Calculated properties

1. ordered TiNiGe0.5Si0.5 (space group P21/m, no. 11), +0.5% biaxial strain in the (010) plane: r²SCAN E_strain 0.563 meV atom⁻¹, half-trace of the in-plane stress tensor (compression negative) 1.422 GPa
2. ordered Sn0.5GeSi1.5N4 (space group C2, no. 5), +2% biaxial strain in the (001) plane: SevenNet-l3i5 (machine-learned potential) E_strain 10.89 meV atom⁻¹, half-trace of the in-plane stress tensor (compression negative) 7.536 GPa
3. antifluorite K2Te, +5.4% shear strain between [001] and [110]: GGA-PBE E_strain 2.754 meV atom⁻¹, shear stress 0.350 GPa
4. ZnGeCSe (space group I212121, no. 24), +3% biaxial strain in the (100) plane: GGA-PBEsol E_strain 11.71 meV atom⁻¹, half-trace of the in-plane stress tensor (compression negative) 3.845 GPa
5. CdZn5O6 (space group Cm), +1% uniaxial strain along [100]: PET-OMAD-S (machine-learned potential) E_strain 0.345 meV atom⁻¹, uniaxial stress σ (positive in tension) 0.938 GPa
6. ZrHf3Si4 (space group Pm), +2.4% biaxial strain in the (001) plane: PET-OMat-S (machine-learned potential) E_strain 15.42 meV atom⁻¹, half-trace of the in-plane stress tensor (compression negative) 5.872 GPa
7. ordered W0.75Mo0.25O3 (space group I4mm, no. 107), +1.2% biaxial strain in the (001) plane: SevenNet-l3i5 (machine-learned potential) E_strain 5.928 meV atom⁻¹, half-trace of the in-plane stress tensor (compression negative) 5.444 GPa
8. CdI2, sheet, +2.25% biaxial strain in its plane: PET-OMat-S (machine-learned potential) E_strain 5.022 meV atom⁻¹, mean in-plane stress (σ_xx + σ_yy)/2 (negative in compression) 0.628 N/m
9. Cd2SeSO8 (space group Pm, no. 6), -1% biaxial strain in the (001) plane: SevenNet-0 (machine-learned potential) E_strain 0.806 meV atom⁻¹, half-trace of the in-plane stress tensor (compression negative) -0.946 GPa
10. TiTaW2Mo4 (space group P4/mmm, no. 123), +2.25% biaxial strain in the (001) plane: EAM (force field) E_strain 19.89 meV atom⁻¹, half-trace of the in-plane stress tensor (compression negative) 8.521 GPa
11. Hf3Nb5N8 (space group Fmm2), -3% biaxial strain in the (001) plane: MACE-MPA-0 (machine-learned potential) E_strain 39.71 meV atom⁻¹, half-trace of the in-plane stress tensor (compression negative) -19.93 GPa
12. WMoSe3Te (space group P3m1), -1% biaxial strain in the (0001) plane: PET-MAD-S 1.6+D3(BJ) (machine-learned potential) E_strain 2.447 meV atom⁻¹, half-trace of the in-plane stress tensor (compression negative) -1.859 GPa
13. ordered AlP0.25As0.5Sb0.25 (space group Pmm2, no. 25), +0.8% uniaxial strain along [100]: GGA-PBE E_strain 0.471 meV atom⁻¹, uniaxial stress σ (positive in tension) 0.789 GPa
14. rock-salt CsF, +4.5% biaxial strain in the (001) plane: LDA E_strain 18.57 meV atom⁻¹, half-trace of the in-plane stress tensor (compression negative) 2.408 GPa
15. Cu2Cd (space group P63/mmc, no. 194), +2% uniaxial strain along [11-20], other dimensions held: PET-OMat-S (machine-learned potential) E_strain 2.251 meV atom⁻¹, uniaxial stress σ (positive in tension) 2.362 GPa
16. zinc-blende CdSe, -1.5% uniaxial strain along [001]: bond-order (force field) E_strain 0.733 meV atom⁻¹, uniaxial stress σ (positive in tension) -0.548 GPa